| Compound | Symmetry | System | Functional | Result |
|---|---|---|---|---|
| MgSe<sub>2</sub>Zn | #115 | tantalum at the zinc position (TaZn), an ordered alloy | hybrid DFT (HSE06) | distance from the Ta atom to its nearest neighbour, Se (charge +3) 2.41 Å; displacement of the Ta atom from the lattice site (charge +3) 0.01 Å; distance from the Ta atom to its nearest neighbour, Se (charge +1) 2.53 Å; displacement of the Ta atom from the lattice site (charge +1) 0.00 Å; distance from the Ta atom to its nearest neighbour, Se (charge 0) 2.50 Å; displacement of the Ta atom from the lattice site (charge 0) 0.41 Å |
| MgSe<sub>4</sub>Zn<sub>3</sub> | #215 | tantalum at the zinc position (TaZn), an ordered alloy | hybrid DFT (HSE06) | distance from the Ta atom to its nearest neighbour, Se (charge +3) 2.42 Å; displacement of the Ta atom from the lattice site (charge +3) 0.02 Å; distance from the Ta atom to its nearest neighbour, Se (charge +2) 2.47 Å; displacement of the Ta atom from the lattice site (charge +2) 0.01 Å; distance from the Ta atom to its nearest neighbour, Se (charge +1) 2.53 Å; displacement of the Ta atom from the lattice site (charge +1) 0.01 Å |